Formula & Symmetry & System & experiment & Functional & Remark & Top optical phonon [cm⁻¹] \\
\hline
Zn3RhGa2 & Immm & - & - & MACE-MPA-0 (machine-learned potential) & without LO-TO splitting & 260 \\
TiPdB & No. 164 & - & - & MACE-MPA-0 (machine-learned potential) & without LO-TO splitting & 688 \\
Nb5Mo3 & P4/mmm & - & - & MACE-MPA-0 (machine-learned potential) & without LO-TO splitting & 238 \\
TlGeSbCl$_6$ & No. 149 & on the lattice of TlGeSbBr6 & - & DFT (PBEsol) & without LO-TO splitting & 229 \\
BaPtGa$_3$ & No. 107 & - & - & DFT (r2SCAN) & without LO-TO splitting & 177 \\
Ni2Cu2InSn & I4mm & - & - & hybrid DFT (HSE06) & without LO-TO splitting & 224 \\
Ag$_2$PbS$_3$ & No. 36 & - & - & DFT (r2SCAN) & without LO-TO splitting & 302 \\
rock-salt zirconium carbide & - & +1.5% biaxial strain in the (110) plane & unstrained ZrC (Fm-3m): zone-centre TO phonon 13 THz, or 434 cm⁻¹ (zone-centre optical mode, TO and LO not distinguished) & hybrid DFT (HSE06) & without LO-TO splitting & 411 \\
Mo$_2$S$_2$SeTe & No. 156 & - & - & rVV10 & without LO-TO splitting & 361 \\
Cd5Se3Te2 & R3m & +1.5% uniaxial strain along [0001], other dimensions held & - & bond-order (force field) & without LO-TO splitting & 213 \\
NiAg$_2$In$_4$ & No. 166 & - & - & DFT (r2SCAN) & without LO-TO splitting & 213 \\
Ba$_2$V$_2$Se$_2$OF$_2$ & No. 139 & +1.5% uniaxial strain along [100] & - & DFT (PBEsol) & not the ground state; doubtful; without LO-TO splitting & 437 \\